compound & symmetry & system & functional & remark & result & expt. \\
\hline
Mo$_{4}$V$_{5}$ & P-3m1, trigonal & - & GGA-PBEsol & - & bulk modulus 235 GPa & - \\
C15 Al$_{2}$Ho & - & +2.4% strain applied along the [001] axis & GGA-PBEsol & not the ground state & density 6.111 g/cm³; mean distance to the nearest neighbour 2.895 Å; shortest distance from Al to its first shell of neighbours 2.735 Å; longest distance from Al to its first shell of neighbours 2.773 Å; mean transverse strain -0.385 % & unstrained Al2Ho (Fd-3m): density = 6.095 g/cm³ (X-ray density) \\
BiCsHIn & P3m1, trigonal & (0001) in-plane biaxial strain of +1% & MACE-MPA-0 (machine-learned potential) & - & energy relative to the unstrained cell 0.849 meV/atom; mean in-plane stress, positive in tension 0.398 GPa & - \\
CGe$_{2}$Ni$_{2}$Y$_{2}$ & C2/m, monoclinic & under an applied pressure of 12 GPa & GGA-PBEsol & - & density of states within about 0.2 eV of the Fermi level 0.714 states/eV per atom & - \\
YCdAsO & P4/nmm & - & GGA-PBEsol & - & elastic constant C33 103.4 GPa; elastic constant C44 21.93 GPa; Poisson's ratio (Hill average) 0.300; longitudinal speed of sound in a polycrystal 4.335 km/s; transverse speed of sound in a polycrystal 2.315 km/s; elastic Debye temperature 291.6 K & - \\
InNi$_{9}$Sn$_{2}$ & P4/mmm, tetragonal & - & GGA-PBEsol & - & density of states within about 0.4 eV of the Fermi level 1.032 states/eV per atom; spin polarisation near the Fermi level -7.40 %; largest spin moment on one atom 0.104 μB & - \\
AsF$_{6}$IrO$_{2}$ & Cmmm, orthorhombic & - & r2SCAN+D3(BJ) & - & mean electron mass 2.19 m_e & - \\
Bi$_{2}$Ge$_{2}$Se$_{5}$ & Cm, monoclinic & - & r²SCAN & - & energy of formation -0.27 eV/atom & - \\
SSe$_{3}$Zn$_{4}$ & Amm2, orthorhombic & - & SG4 & - & mean electron mass 0.11 m_e & - \\
Fe$_{5}$Ta$_{4}$V & P4/mmm, tetragonal & - & BEEF-vdW & doubtful: it includes the strain energy of another functional's geometry & energy of formation -0.13 eV/atom & - \\
CuLiP$_{2}$Sr$_{2}$ & Pmm2, orthorhombic & - & PET-MAD-S 1.6 (machine-learned potential) & - & energy of formation -1.01 eV/atom & - \\
KNb$_{3}$O$_{9}$Rb$_{2}$ & P3m1, trigonal & under an applied pressure of 6 GPa & HSE & - & lattice constant a 5.643 Å; lattice constant c 6.936 Å; density 5.492 g/cm³; mean distance to the nearest neighbour 2.056 Å; shortest distance from Nb to its first shell of neighbours 1.877 Å; longest distance from Nb to its first shell of neighbours 1.882 Å & - \\